Computed values

## InGaZnO4 (amorphous, low density, 5.53 g/cm³), O atom (bonded to 1 In, 1 Ga and 2 Zn; 2.84 Å from the defect) at interstitial H (charge +1; as a hydroxyl; nearest metals Zn at 2.4 Å, Ga at 2.5 Å, Ga at 2.5 Å, In at 2.6 Å and In at 3.0 Å)
r²SCAN results
remark: such values missed their lab check; a learned potential made the glass
¹⁷O quadrupole coupling constant (C_Q): 1.85 MHz
EFG asymmetry parameter η: 0.78

## second intermediate in the aqueous cleavage of the Ge-O bond of Ge(OH)3-OSi(OH)3 (a cluster model of SiGe's oxide) by HF with H3O⁺, 3 further explicit waters, etchant at 1 mol/L, its parts already together, associative path; at this point: adduct
B3LYP-D4/C-PCM results
Ge(central)–O(leaving) bond length: 2.054 Å
Ge–F bond distance (new bond): 1.815 Å
angle between the newly formed bond and the leaving-group bond: 178 °

## fcc Al(111) / L12 Al3Sc(111) junction, bottom-up layer order, 4:1 surface-cell ratio, up to 1.2% applied strain, close-packed rows parallel
PBEsol + Landauer transport results
remark: the same calculation in r2SCAN missed its lab check on sharp joins of pure metals; an idealized interface
specific resistance: 0.854 fΩ m²
1 − T̄ for electrons incident from the lower Al (T̄ = mean transmission probability): 66.9 %
mean electron reflection probability, upper Al3Sc side: 14.0 %
G/A (Landauer): 0.4734 ×10¹⁵ S/m²

## H-passivated diamond(111) with a single H on each top-layer C, band of the bend of CH bonded to three C (mixed with the umbrella of CH3 bonded to Si; 7 modes per cell) at the reacting site after the step C-H* + SiMe3(NMe2) → C-SiMe3* + HNMe2, 0.9 nm² per periodic cell
r2SCAN+rVV10 results
remark: the product may have lower forms
lower end of the band's harmonic frequency range: 1261 cm-1
harmonic vibrational frequency of the band's highest mode: 1280 cm-1
band position in the harmonic approximation with the electric vector perpendicular to the surface: 1275 cm-1
ν̃_harm for in-plane polarised light: 1268 cm-1

## arsenic-doped 4H-SiC (P6_3mc) containing 3.0×10²¹ cm⁻³ of substitutional As_Si (6.25% of that sublattice), periodic array of neutral dopants, site beside 4 C (quasi-cubic), at the undoped r2SCAN lattice, a competing form, moved to the site beside 4 C (hexagonal), site symmetry 3m
r²SCAN results
remark: not checked against measurements
ΔE relative to the most stable form with 3m site symmetry: 0.10 eV
avg. NN bond length at the As atom: 1.935 Å
shortest As nearest-neighbor distance: 1.934 Å
length of the longest bond between arsenic and its nearest neighbours: 1.940 Å
shift of As away from its nominal lattice site: 0.01 Å

## 3C-silicon carbide, vanadium-on-C substitution, charge state +3, V relaxed off-center, resembling an interstitial–vacancy pair
r²SCAN results
V off-site displacement Δr: 1.56 Å

## freestanding (011)-oriented ZrO2 thin film 8 cation layers thick, cut from the ferroelectric orthorhombic Pca2_1 phase, polar axis along c, 1×2 cell, OH⁻ added to the positive face and H⁺ to the negative face, 3 of each per 76 Å² cell
one-shot HSE06 on r2SCAN+rVV10 orbitals and geometries results
remark: not checked against measurements; includes the effect of the field from its faces' net charge; it may have no barrier to the lower form; only metastable
surface excess energy per unit area relative to the parent crystal and gaseous H2O at 0 K, averaged over both sides: 0.892 J m-2
total energy referenced to the bulk monoclinic (P21/c) crystal and isolated H2O molecules at T = 0 K: 325.7 meV per cation

## fluorinated bixbyite In2O3(111) with 3.4 bridging F/nm², after substituting 2 F for each of 2.3 O/nm², removal of one surface atom as InF3(g), 1.78 nm² slab cell
HSE06//r2SCAN+rVV10 results
remark: not checked against measurements; a rebuilt layer, which a real surface needn't reach; an upper bound
E_removal (easiest site found, any ligands from the surface): 4.43 eV

## CH2CCH* → CH2C* + CH* on Al-terminated θ-CuAl2(001)
r2SCAN+rVV10//rev-vdW-DF2 results
remark: not checked against measurements
energy of reaction with all species adsorbed separately: 0.00 eV

## gas-phase dissociative electron attachment e⁻ + MoCp2H2 → MoCpH2⁻ + Cp
B2GP-PLYP-D3(BJ)//ωB97X-D3(BJ) results
remark: not checked against measurements; the double hybrid and the other functionals disagree
thermochemical reaction threshold ΔE(0 K): 4.43 eV

## the gas-phase protolysis Ni(acac)2 + HCl → Ni(acac)Cl + Hacac, Hacac: acetylacetone (enol), acac: acetylacetonate
ωB97X-D3(BJ) results
length of the hydrogen–chlorine bond that reacts in the second reactant: 1.28 Å
second-reactant Mayer bond order for the H–Cl bond that undergoes reaction: 0.99

## a Si dangling bond (backed by three O) near the interface of SiO2 on Si0.75Ge0.25(001) strained to Si, 3.6 Å into the amorphous SiO2 from interface 2, total charge 0, reaction: Si-Cl + H2O → Si-OH + HCl
r2SCAN + transition-state theory with a kT/h prefactor results
remark: one path at one site in one model; the reactants have a lower arrangement; not checked against measurements
log10 kf (kf in s⁻¹, ZPE-corrected) at 125 °C: -1.4
log10 kf (kf in s⁻¹, ZPE-corrected) at 400 °C: 4.7

## gas-phase reaction CrO2Cl2 → CrOCl2 + O
a collision-limit estimate on PBE0-D3(BJ) results
remark: not checked against measurements
upper-bound log10 k(p→∞) at 200 °C, with k in s⁻¹: -19.5
upper-bound log10 k(p→∞) at 300 °C, with k in s⁻¹: -12.9
upper-bound log10 k(p→∞) at 400 °C, with k in s⁻¹: -8.3

## amorphous InGaZnO_x (In/Ga/Zn molar ratio 5/1/6), Zn atom (bonded to 5 O; 3.85 Å from the defect) at interstitial H (charge -1; as H on metal; nearest metals Zn at 1.6 Å, Zn at 1.7 Å, In at 2.7 Å, In at 3.4 Å and Ga at 3.6 Å)
LAK on r2SCAN geometries results
remark: such values missed their lab check; a learned potential made the glass; usually not the lowest form at this charge; includes a lasting rearrangement of the glass
⁶⁷Zn quadrupolar coupling constant C_Q: 32.7 MHz

## clean TiN(100) surface, reaction [C4H9S]* + Zr(NMe2)4 → NMe2* + [C4H9S]Zr(NMe2)3 (Zr(NMe2)4 = tetrakis(dimethylamido)zirconium) at a full inhibitor layer of butanethiol (bound by BuSH → C4H9S* + ½ H2; 5.6 per nm²), 10 Pa gas pressure, 1.78 nm² cell
transition-state theory on r2SCAN+rVV10 results
remark: not checked against measurements; from a constrained structure, not a true saddle; the reference layer relaxed to a lower form; with estimated vibrations
log10 of the first-order pre-exponential factor for reaction of the adsorbed species in s⁻¹ at 250 °C: 7.4
log10 k_fwd (k_fwd in s⁻¹, adsorbed reactant) at 250 °C: -51.1

## H-covered In0.5Ga0.5P(001)-2×2, band of the scissor of PH2 bonded to P (one mode per cell) at the reacting site after the step PH3(g) + H* → PH2* + H2(g) (at a surface P atom; with one H on each dimer), 1.3 nm² cell
r2SCAN+rVV10 results
remark: the product may have lower forms
harmonic vibrational frequency: 1092 cm-1
harmonic freq. (deuterated, H → D): 785 cm-1

## formation of Al(N(CH3)2)3Cl* and Rh(PF3)2* from Al(N(CH3)2)3* and RhCl(PF3)2* on the Al/Rh termination of RhAl(110)
harmonic transition-state theory on RPBE//rev-vdW-DF2 results
remark: the saddle is only one stage's, and another may be higher; a much lower path may exist; DFT didn't follow the whole path
log10 k_fwd (s⁻¹ per site, unit coverages) at 200 °C: -17.6
log10 k_fwd (s⁻¹ per site, unit coverages) at 300 °C: -12.5
log10 k_fwd (s⁻¹ per site, unit coverages) at 400 °C: -8.9
lg(k_rev/s⁻¹) at 300 °C, site-normalised, unit coverages: -12.0

## nitrogen vacancy in a TiN(001)/a-ZrO2/TiN(001) electrode stack, electrode side of interface 1, 4.2 Å from the interface, 6 Ti neighbours, 8.6×10¹³ /cm²
r²SCAN results
remark: one site in one model; not checked against measurements
E_f at the electrode's EF (N2 molecule reference): 2.84 eV

## Ni2Si (space group Pnma), (101) surface, outer planes as cut: Si/Si/Ni/Ni at depths of 0.0/0.8/1.1/1.4 Å, axes: 5.0 × 3.7 × 7.0 Å
rev-vdW-DF2 results
remark: not checked against measurements
workfunction: 4.82 eV
measured: Ni2Si (Pnma): work function 4.94 eV

## single Mg atom on free-standing ML 1T-SnS2 with a top-bottom S vacancy pair at the shortest possible separation
r2SCAN+rVV10 results
remark: not checked against measurements; may not be converged; a trap on the path costs more to leave
Eb for penetration through the sheet, from the landing site: 1.41 eV

## corundum (alumina), pair made of a N-on-O substitution and Cu in an interstitial position, most stable configuration of each charge state
r²SCAN results
remark: not checked against measurements
donor level (1+/0) above Ev: 3.17 eV
pressure coefficient of the (+1/0) transition level relative to the valence band maximum: 4 meV/GPa
d[EC − ε(+1/0)]/dP: 46 meV/GPa

## gallium nitride, F in an interstitial position, charge 0, spin 1/2, about Cs symmetry, nucleus: F with 1 Ga at 1.87 Å and 1 N at 2.14 Å, part of the defect, 2.14 Å from the atom with the most spin
HSE06 results
remark: this charge is never the stable one; in a test radical the isotropic part was over 25% off the all-electron value
smallest-magnitude principal value of the ¹⁹F hyperfine tensor: 183 MHz
intermediate-magnitude principal value of the ¹⁹F hyperfine tensor: 183 MHz
¹⁹F principal hyperfine coupling constant (largest in magnitude): 624 MHz
core contribution to the ¹⁹F Fermi-contact hyperfine coupling: -97.3 MHz

## Si0.5Ge0.5(100)-(2×1), with one H on each dimer atom, reaction Si-H* + AlMe2(OiPr) → Si-AlMe(OiPr)* + CH4 (ligand exchange on a hydrogen-ended surface), 1.22 nm² cell
ωB97M-V//r2SCAN+rVV10 with a CCSD(T) cluster correction results
remark: not checked against measurements; one random arrangement of the alloy
precursor-state adsorption energy before reaction (negative = bound): -0.64 eV
energy of the separated products relative to the separated reactants: -0.86 eV
reaction energy from separated reactants to adsorbed products, before desorption: -1.08 eV
product desorption energy: 0.22 eV

## gaseous Zn(OPh), name: (phenoxo)zinc
ωB97M-V//ωB97X-D3(BJ) results
remark: not checked against measurements; a ground state's spin is unsure
adiabatic ionization energy (AIE): 7.51 eV

## (32-51) twin GB in TaN (WC prototype)
r²SCAN results
closest N-N approach: 2.59 Å
min. N-Ta interatomic distance, d_min: 2.00 Å
closest Ta-Ta approach: 2.71 Å

## oxygen-deficient Al-doped rutile TiO2 (2 Ti-site Al and 1 O vacancy in 16 f.u.), epitaxial (101) film at a biaxial strain of +2%, most stable of the arrangements tested, P1 structure, in the ideal rutile frame
r2SCAN+rVV10 results
remark: not checked against measurements; the rutile cell can't hold a distortion that may lower it; for one orientation of the dopants; the cell is polar, so this may be a frozen ferroelectric's response; undoped rutile TiO2 comes out much too soft; includes local shifts around the defects
formal-charge ionic polarization: 8.2 μC/cm²

## cyclo[CH2CH2CHCHCH]* → CpH* + H* on Si-terminated TaSi2(10-12)
rev-vdW-DF2 results
remark: this method missed its lab check
forward activation barrier from the adsorbed reactant: 1.03 eV

## SiH3SiH* dissociation to SiH3* + SiH* on Mo3Si(110)-Si
harmonic transition-state theory on r2SCAN+rVV10//rev-vdW-DF2 results
remark: the same calculation in rev-vdW-DF2 missed its lab check on barriers; an adsorbate has partly split
log₁₀ of the forward rate constant kf (s⁻¹) at 200 °C: 7.1
log₁₀ of the forward rate constant kf (s⁻¹) at 300 °C: 8.1
log₁₀ of the forward rate constant kf (s⁻¹) at 400 °C: 8.8

## gaseous CI4, name: tetraiodomethane
binary-encounter-Bethe (BEB) theory on Hartree-Fock orbitals with an ωB97M-V threshold results
remark: not checked against measurements
total electron ionization (EI) cross-section maximum: 22.7 Å²
peak position of the electron-impact ionization cross section: 54 eV

## α-quartz silica (space group P3221), pair made of a C-on-O substitution and Cu in an interstitial position, charge +1, spin 1, about C1 symmetry, nucleus: Cu with 1 C at 1.90 Å and 3 O at 2.05 to 2.11 Å, part of the defect, 1.9 Å from the atom with the most spin
HSE06 results
remark: the ground state is unsure
Voronoi spin population of the atom: 0.544 electrons
local s-channel spin population (PAW-sphere projection): 0.026 electrons
integrated p spin density inside the atomic PAW sphere: 0.028 electrons
d contribution to the site's PAW-sphere spin magnetisation: 0.430 electrons

## CCCC/Ir(211)
r2SCAN+rVV10//rev-vdW-DF2 results
remark: the same calculation in rev-vdW-DF2 missed its lab check
formation energy relative to CH4(g) and H2(g): 6.34 eV

## interstitial Ti in amorphous Ta50N32O18, seeded in the largest open-volume sites and relaxed, site-averaged
PBEsol on r2SCAN geometries results
remark: the same calculation in r2SCAN missed its lab check; a learned potential made the glass; single hops understate the barrier to diffusion
migration barrier of the lowest-energy single hop, relative to its starting site: 1.20 eV
E_sol(TS) of the lowest-barrier hop, ref. bulk Ti: -0.24 eV